We ran PBEsol on F6 K1 Re1 (R-3m) and found that its mass per unit volume is 4.569 g/cm^3, its mean nearest-neighbour distance is 2.010 Å, its cell length a is 7.567 Å, its c-axis length is 7.460 Å and its average distance from the K site to its 12 nearest neighbors is 2.937 Å. When Ir4 Mg1 Sc1 (F-43m) (in the MgYIr₄ lattice) is calculated with r2SCAN, the Poisson's ratio (Voigt–Reuss–Hill average) is 0.380, the isotropic aggregate VP is 4.319 km s⁻¹, the transverse acoustic velocity vT in polycrystalline form is 1.902 km s⁻¹ and the θD from elastic constants is 247.7 K. We ran DD-RSH-CAM on C₈H₂₄Ga₂N₂ (P2₁/c) and found that its calculated VBM–CBM gap is 8.49 eV. We ran r2SCAN on Mn5 Ru1 (Amm2) and found that its mass per unit volume is 9.466 g/cm^3, its mean nearest-neighbour distance is 2.441 Å, its cell length a is 4.013 Å, its lattice parameter b is 2.534 Å, its c-axis length is 12.96 Å and its average distance from the Ru site to its 12 nearest neighbors is 2.525 Å. When Co8 Cu1 Hf3 (R3m) is calculated with MACE-MPA-0 (machine-learned potential), the ΔEf is -0.28 eV/atom. When C1 Hf2 N4 (P-3m1) is calculated with PET-OMat-S+D3(BJ) (machine-learned potential), the elastic stiffness coefficient c44 is 16.16 GPa, the Poisson's ratio (Voigt–Reuss–Hill average) is 0.414, the isotropic aggregate VP is 5.149 km s⁻¹, the transverse acoustic velocity vT in polycrystalline form is 1.976 km s⁻¹ and the θD from elastic constants is 290.0 K. We ran MACE-MPA-0 (machine-learned potential) on Sn1 Te3 Zn2 (P-3m1) and found that its elastic stiffness coefficient c44 is 20.34 GPa, its Poisson's ratio (Voigt–Reuss–Hill average) is 0.325, its isotropic aggregate VP is 3.242 km s⁻¹, its transverse acoustic velocity vT in polycrystalline form is 1.651 km s⁻¹ and its θD from elastic constants is 184.5 K. We ran PBEsol on Co3 Cu1 (Pmmn) and found that its density of states within about 0.4 eV of the Fermi energy is 1.030 states/eV per atom, its spin polarization around the Fermi energy is -68.02 % and its maximum local spin moment is 1.638 μ_B. We ran PET-OMAD-S (machine-learned potential) on Al1 B1 N2 (Pca2₁) (under biaxial strain of -3% in the (001) plane) and found that its E_strain is 27.04 meV/atom and its mean in-plane stress σ∥ (positive = tensile) is -19.52 GPa. When Cd5PbS3Se3 (P3m1) is calculated with r2SCAN, the ΔEf is -0.70 eV/atom. We ran r²SCAN+D3(BJ) on F6 Ir1 O2 P1 (Cmmm) (remark: doubtful) and found that its directional harmonic mean hole mass ⟨1/mh*⟩⁻¹ is 5.363 m0. We ran HSE06 on Al4 Au2 Ca2 Pd1 Pt1 (Amm2) and found that its volume is 19.8 Å³/atom. We ran PET-OMat-S (machine-learned potential) on Pt5Mn (P4/mmm) (remark: not the ground state) and found that its volume is 15.3 Å³/atom. When Pd4 V5 W3 (I4mm) (I4mm ordering, 33% unlike pairs) is calculated with AM05 (remark: doubtful: it includes the strain energy of another functional's geometry), the ΔEf is -0.08 eV/atom. We ran MGGAC on As3 Au1 O8 (C2/m) (remark: doubtful) and found that its directional harmonic mean hole mass ⟨1/mh*⟩⁻¹ is 4.359 m0. When Mo4 Ta1 W4 (I4/mmm) is calculated with SevenNet-0 (machine-learned potential), the isotropic shear modulus μ (Hill approximation) is 29.77 GPa, the Hill Young's modulus EH is 86.00 GPa, the elastic stiffness coefficient c11 is 309.6 GPa, the elastic stiffness coefficient c12 is 224.2 GPa, the elastic stiffness coefficient c13 is 230.5 GPa and the elastic stiffness coefficient c33 is 333.4 GPa.